ordered Zn0.75Cd0.25GeN2 (P1) / r2SCAN meta-GGA / calculated band gap 2.01 eV
(010) AlGaSSe2 surface (Cc), 17.2-Å-thick slab / PBEsol+D3(BJ) / calculated band gap 1.99 eV
La2RuFeSi4 (Amm2), (010) surface, 8.4 Å film / HSE06 hybrid DFT / calculated band gap 0.00 eV
ordered CoIn0.25Al0.75 (Pmmm) / BEEF-vdW / calculated band gap 0.00 eV
Au8AgIn2 (Immm), (001) surface, 5.9 Å film / HSE06 hybrid DFT / calculated band gap 0.00 eV
Zr3Hf2TiGe2P (Amm2) / mBEEF / calculated band gap 0.00 eV
N3Ta2W (P-6m2) / EV93 / calculated band gap 0.00 eV
Nb2WMo2S10 (Cm), sheet, 1 layer / HSE06+D3(BJ) / calculated band gap 0.00 eV